Simulation summary

EAM (force field) gives FePdNi [Amm2] a volume of 12.6 Å³ per atom.

DFT-r2SCAN predicts that Ga4N3P [R3m] has a reflectance at 589 nm of 18.97 %, a refractive index at 589 nm of 2.542, an extinction coefficient at 589 nm of 0.040, a refractive index at 193 nm of 2.673 and an extinction coefficient at 193 nm of 2.057.

MS2 gives InMnGaF6 [P312] a net moment of 0.56 μB per atom.

OFR2 gives Zr2Pt2Se5Te3 [Pm] (+0.8% axial strain in the [100] direction) a density of states within about 0.4 eV of the Fermi level of 0.252 states/eV per atom.